compound	space group	system	theory	remark	result	measured
Ti3C2N	I4/mmm	-	r2SCAN meta-GGA	-	elastic tensor component C33 563.8 GPa; elastic tensor component C44 212.4 GPa; νH 0.195; polycrystalline P-wave velocity 10.48 km s⁻¹; S-wave velocity of the polycrystalline material 6.456 km s⁻¹; Debye temperature (elastic) 986.4 K	-
YNi3Al2	Cmmm	on the lattice of YNi3Ga2	r2SCAN meta-GGA	-	intrinsic resistivity at 300 K 15.4 micro-ohm cm	-
S	C2221	(001) in-plane biaxial strain of -0.75%	DFT-LDA	-	calculated energy gap 1.75 eV	unstrained S (native sulfur, Fddd): band gap 2.6 eV (approximate)
TaNb2Au6	R-3m	at a pressure of 6 GPa	r2SCAN meta-GGA	without LO-TO splitting	highest phonon wavenumber at q = 0 (without LO–TO splitting) 197 cm-1	-
SrGaSn3	I4mm	-	HSE06 hybrid DFT	doubtful: it includes the strain energy of another functional's geometry	E_form -0.25 eV per atom	-
Mg4LaZn	P4/mmm	-	MACE-MPA-0 (machine-learned potential)	without LO-TO splitting	highest phonon wavenumber at q = 0 (without LO–TO splitting) 222 cm-1	-
PtIn2	Fm-3m	(111) in-plane biaxial strain of +1.2%	r2SCAN meta-GGA	without LO-TO splitting	highest phonon wavenumber at q = 0 (without LO–TO splitting) 138 cm-1	-
Ga2NAs	P3m1	-	r2SCAN meta-GGA	-	average DOS within approximately ±0.2 eV of the Fermi level 0.110 states/eV per atom; unscreened plasma energy averaged over polarisation directions 2.362 eV; in-plane Drude plasma frequency 2.600 eV; directionally averaged resistivity–mean free path product 51.38 10⁻¹⁶ Ω m²; basal-plane resistivity scaling figure of merit (ρ0λ) 41.03 10⁻¹⁶ Ω m²	-